[transition-state theory on HSE06-D3(BJ)//r²SCAN+rVV10] model of the native oxide film on cobalt, wurtzite CoO(0001) with bridging OH at a surface density of 5.7 nm⁻², reaction [C4H10O3P]* + Ru(tmm)(CO)3 → [C4H10O3P]Ru(tmm)(CO)2* + CO (Ru(tmm)(CO)3 = tricarbonyl(trimethylenemethane)ruthenium) at a full inhibitor layer of butylphosphonic acid (bound by BuPO3H2 → PC4H10O3* + H*; 2.8 per nm²), 1.40 nm² supercell, gas pressure 10 Pa (remark: not checked against measurements; an unconfirmed saddle; with estimated vibrations): Arrhenius parameter E_a for the rate constant from the adsorbed state at 250 °C = 1.87 eV, lg(k/s⁻¹) for the reaction starting from the adsorbed state, 250 °C = -5.0, decadic logarithm of the reverse reaction rate constant, k in s⁻¹, at 250 °C = 9.1, log10 of the reaction probability per impingement at T = 250 °C = -17.7
[transition-state theory on HSE06-D3(BJ)//r²SCAN+rVV10] OH-terminated amorphous HfO2 (6.7 OH nm⁻²), reaction O-H* + HfCl4 → O-HfCl3* + HCl at a full inhibitor layer of imidazole (bound by imidazole + OH* → C3H3N2* + H2O; 3.3 per nm²), 1.19 nm² supercell, gas pressure 10 Pa (remark: not checked against measurements; an unconfirmed saddle; one patch of a glass that a learned potential made; with estimated vibrations): Arrhenius parameter E_a for the rate constant from the adsorbed state at 250 °C = 1.17 eV, lg(k/s⁻¹) for the reaction starting from the adsorbed state, 250 °C = 1.9, decadic logarithm of the reverse reaction rate constant, k in s⁻¹, at 250 °C = 9.1